DFT results

Er$_2$RuIr (Fm-3m, #225), partner: Cu(001) by r2SCAN+rVV10 → interfacial adhesion work W$_{adh}$ with Cu(001) at the r²SCAN+rVV10 level 3.20 J m⁻², adhesion-to-cohesion ratio for contact with copper (001) at the r²SCAN-rVV10 level 0.78
Sc$_3$Ti$_2$Ta$_2$AlB$_8$C$_2$ (P-6m2, #187), partner: Cu(001) by r2SCAN+rVV10 → interfacial adhesion work W$_{adh}$ with Cu(001) at the r²SCAN+rVV10 level 4.58 J m⁻²
Er$_4$Ir$_7$Ga$_6$ (Im-3m, #229) by r2SCAN+rVV10 → interfacial adhesion work W$_{adh}$ with Cu(001) at the r²SCAN+rVV10 level 3.12 J m⁻²
DyCo2Si2 (I4/mmm, tetragonal), partner: Cu(001) by r2SCAN+rVV10 → interfacial adhesion work W$_{adh}$ with Cu(001) at the r²SCAN+rVV10 level 3.00 J m⁻²
ErHf$_2$Os$_3$ (P4/mmm, #123), partner: Cu(001) by r2SCAN+rVV10 → interfacial adhesion work W$_{adh}$ with Cu(001) at the r²SCAN+rVV10 level 3.89 J m⁻², adhesion-to-cohesion ratio for contact with copper (001) at the r²SCAN-rVV10 level 0.95
Ta$_2$N$_3$F (P2$_1$, #4) by r2SCAN+rVV10 → interfacial adhesion work W$_{adh}$ with Cu(001) at the r²SCAN+rVV10 level 1.57 J m⁻², γ$_{int}$ with Cu(001) (r²SCAN+rVV10) 1.83 J m⁻², adhesion-to-cohesion ratio for contact with copper (001) at the r²SCAN-rVV10 level 0.38
DyFeRuSiC (Amm2, #38), partner: Cu(001) by r2SCAN+rVV10 → interfacial adhesion work W$_{adh}$ with Cu(001) at the r²SCAN+rVV10 level 3.58 J m⁻²
Y$_4$HfN$_5$ (I4/m, #87) by r2SCAN+rVV10 → interfacial adhesion work W$_{adh}$ with Cu(001) at the r²SCAN+rVV10 level 1.70 J m⁻², γ$_{int}$ with Cu(001) (r²SCAN+rVV10) 1.74 J m⁻², adhesion-to-cohesion ratio for contact with copper (001) at the r²SCAN-rVV10 level 0.42
DyRu2SiC (Cmcm, orthorhombic), partner: Cu(001), face: (0 1 0) by r2SCAN+rVV10 → interfacial adhesion work W$_{adh}$ with Cu(001) at the r²SCAN+rVV10 level 3.73 J m⁻²